r2SCAN with HSE06 band edges run on ZnCd4S5 (R3m, no. 160), In-for-Cd substitution (InCd), 3a (0, 0, 0.4), allowed μi giving the lowest defect ΔHf finished: formation energy ΔEf with the Fermi level at the center of the bandgap = -0.60 eV